When Si0.5Ge0.5 (alloy, amorphous) is measured, the optical gap is 1.43 eV (film, hydrogenated a-Si,Ge:H, about 50 at.% Ge, magnetron sputtered, Tauc plot). HSE06@PBE gives SiGe (Imm2) a calculated widest gap near the Fermi level of 1.030 eV and a calculated gap between filled and empty levels of 1.030 eV.